At the DFT (r2SCAN) level, CsIF₄ [I4/mcm] shows a magnitude of the I quadrupole coupling constant of 3731 MHz, a max. NQR freq. (I) of 1119 MHz, an electric field gradient (EFG) Vzz at fluorine nuclei of 15.0 ×10²¹ V/m² and an EFG asymmetry parameter η at the F site of 0.25.